First-principles data

formula  symmetry  case  theory  remark  result
monoclinic NdBO3  P21/m  -  a learned potential, on slabs that it relaxed and DFT didn't  -  ⟨γ⟩_Wulff (MLIP-relaxed slabs, not DFT-relaxed) 0.80 J/m2; fractional contribution of the dominant facet family to the Wulff surface area, using MLFF-relaxed rather than DFT-relaxed slabs 65 %; Wulff shape flatness (MLIP-relaxed slabs, no DFT relaxation) 1.41; equilibrium morphology elongation (slabs optimised with an ML potential, not with DFT) 1.04; equilibrium morphology sphericity (slabs optimised by ML potential, not by DFT) 0.80
Mg3Ir  P63cm  interstitial H  r2SCAN meta-GGA  -  binding energy of an extra hydrogen atom to the host lattice 0.31 eV; relaxation volume Ω_rel of an interstitial hydrogen atom 3.0 Å^3; ΔM_tot of the cell on adding one H atom 0.00 μ_B
Si: silicon with 2 B and 1 N added, and 2 Si removed, in charge state −1, structure d2b167  -  -  Ours   (PBEsol)  -  E_rel (start = 0) -0.45 eV
ThW2O8  P-3m1  -  r2SCAN meta-GGA  -  hole effective mass in the heaviest direction 10.17 mₑ; splitting between the top two valence bands at the VBM 0.01 eV; minimum CB to CB+1 separation ΔE_min around the CBM 0.00 eV; closest approach in energy of the top valence band to the next lower band around the VBM 0.00 eV
tetragonal UW2Si2C  P4/mmm  -  r2SCAN meta-GGA  the magnetic order is undecided  total magnetic moment per atom 0.37 μB per atom
monoclinic CuTaTe2  P21/m  -  r2SCAN+rVV10  -  theoretical density 9.25 g/cm³; decomposition energy (negative if stable) 171 meV per atom; energy of cohesion 4.53 eV per atom; density of states at the Fermi energy 0.27 per eV per atom
tetragonal ThPoO4  P4/mmm  -  r2SCAN meta-GGA  -  theoretical density 9.91 g/cm³; decomposition energy (negative if stable) 64 meV per atom; energy of cohesion 5.80 eV per atom
monoclinic Mo3Al8  C2/m  -  r2SCAN meta-GGA  -  total magnetic moment per atom 0.00 μB per atom